1. CuGaSTe (I212121), -2.4% equibiaxial strain in (010), other strain components zero: DFT (PBE) (remark: doubtful) ΔE vs. the undeformed cell 11.56 meV per atom
2. delafossite AgInO2 (R-3m), -3.6% equibiaxial strain in (10-10), other strain components zero: DFT (PBEsol) ΔE vs. the undeformed cell 44.31 meV per atom, mean in-plane normal stress in the tension-positive convention -14.76 GPa
3. CsYCdSe3 (Cmcm), +1.2% shear deformation between [010] and [001]: MACE-MPA-0+D3(BJ) (machine-learned potential) ΔE vs. the undeformed cell 0.176 meV per atom, shear stress component 0.153 GPa
4. CoWP (Pnma), biaxial ε∥ = +1.2%, (001) plane: PET-OMat-S (machine-learned potential) ΔE vs. the undeformed cell 4.635 meV per atom, mean in-plane normal stress in the tension-positive convention 5.007 GPa
5. ordered Ge0.125Si0.875 (R3m), -4.5% equibiaxial strain in (0001), other strain components zero: Tersoff (force field) ΔE vs. the undeformed cell 66.59 meV per atom, mean in-plane normal stress in the tension-positive convention -12.74 GPa
6. TaMoSe4 (P-3m1), biaxial ε∥ = +1.5%, (0001) plane: PBE+D3(BJ) ΔE vs. the undeformed cell 5.699 meV per atom, mean in-plane normal stress in the tension-positive convention 3.035 GPa
7. ordered CdS0.5Se0.5 (R3m), biaxial ε∥ = -2%, (0001) plane: DFT (PBEsol) ΔE vs. the undeformed cell 6.687 meV per atom, mean in-plane normal stress in the tension-positive convention -1.886 GPa
8. SiC (Imm2), -4.5% biaxial strain in the (001) plane: DFT (PBE) ΔE vs. the undeformed cell 55.56 meV per atom, mean in-plane normal stress in the tension-positive convention -18.17 GPa
9. half-Heusler TiPtGe, biaxial ε∥ = +0.5%, (111) plane: DFT (r2SCAN) ΔE vs. the undeformed cell 0.847 meV per atom, mean in-plane normal stress in the tension-positive convention 1.541 GPa
10. W2MoN3 (R3), biaxial ε∥ = -0.8%, (0001) plane: PET-MAD-S 1.6 (machine-learned potential) ΔE vs. the undeformed cell 0.835 meV per atom, mean in-plane normal stress in the tension-positive convention -1.346 GPa
11. YLuSi2O7 (C2), [010] axis strained uniaxially by +2.25%: DFT (PBEsol) ΔE vs. the undeformed cell 2.093 meV per atom, uniaxial stress σ (positive in tension) 2.552 GPa
12. NbTi2Si6 (C222), [010] axis strained uniaxially by +0.75%: PET-OMAD-S (machine-learned potential) ΔE vs. the undeformed cell 0.620 meV per atom, uniaxial stress σ (positive in tension) 1.886 GPa
13. trigonal GeSb4Te7, biaxial ε∥ = +2%, (0001) plane: rev-vdW-DF2 ΔE vs. the undeformed cell 5.429 meV per atom, mean in-plane normal stress in the tension-positive convention 1.343 GPa
14. wurtzite GaN (P63mc), +2% uniaxial strain along [1-100]: WC ΔE vs. the undeformed cell 3.617 meV per atom
15. type-VIII clathrate Si, +3.6% axial strain along [001] at fixed cross-section: Stillinger-Weber (force field) ΔE vs. the undeformed cell 12.87 meV per atom, uniaxial stress σ (positive in tension) 4.908 GPa
16. ordered Ge0.1Si0.9 (R3m), [1-100] axis strained uniaxially by +1%: SevenNet-0 (machine-learned potential) ΔE vs. the undeformed cell 0.772 meV per atom, uniaxial stress σ (positive in tension) 1.190 GPa
17. ordered Mo0.25W0.75 (Fm-3m), biaxial ε∥ = -1%, (001) plane: optB88-vdW ΔE vs. the undeformed cell 5.596 meV per atom, mean in-plane normal stress in the tension-positive convention -5.763 GPa
18. Cu3CoNi2P3 (Amm2), -0.5% biaxial strain in the (010) plane: PBE+rVV10L (remark: doubtful: it includes the strain energy of another functional's geometry) ΔE vs. the undeformed cell -0.060 meV per atom
19. 4H-Ge, +3% equibiaxial strain in (0001), other strain components zero: GFN1-xTB (tight binding) ΔE vs. the undeformed cell 20.68 meV per atom, mean in-plane normal stress in the tension-positive convention 4.149 GPa
20. B2 CuZr, biaxial ε∥ = +1.5%, (111) plane: PET-OMat-S (machine-learned potential) ΔE vs. the undeformed cell 4.154 meV per atom, mean in-plane normal stress in the tension-positive convention 2.562 GPa
21. cubic AlLaO3 (Pm-3m), +2% uniaxial strain along [110]: MACE-MPA-0+D3(BJ) (machine-learned potential) ΔE vs. the undeformed cell 4.399 meV per atom, uniaxial stress σ (positive in tension) 6.411 GPa
22. rock-salt LaAs (Fm-3m), -3.6% equibiaxial strain in (001), other strain components zero: CHGNet 0.3.0 (machine-learned potential) ΔE vs. the undeformed cell 37.60 meV per atom, mean in-plane normal stress in the tension-positive convention -5.786 GPa
23. ScAlO3 perovskite (Pnma), +3% axial strain along [001] at fixed cross-section: rigid-ion Morse (force field) ΔE vs. the undeformed cell 10.85 meV per atom, uniaxial stress σ (positive in tension) 11.88 GPa
24. wurtzite CdS (P63mc), biaxial ε∥ = +2.4%, (11-20) plane: CHGNet 0.3.0 (machine-learned potential) ΔE vs. the undeformed cell 4.573 meV per atom, mean in-plane normal stress in the tension-positive convention 1.067 GPa